DFT results

[HSE] NaLiTa2S4 (P-3m1), -1.5% biaxial strain in the (0001) plane (remark: without LO-TO splitting): highest phonon wavenumber at q = 0 (without LO–TO splitting) = 440 1/cm
[PET-OMat-S (machine-learned potential)] RbLiCl2 (P4/nmm): minimum optical phonon frequency ω_min at the Γ point (imaginary modes negative) = 36.93 1/cm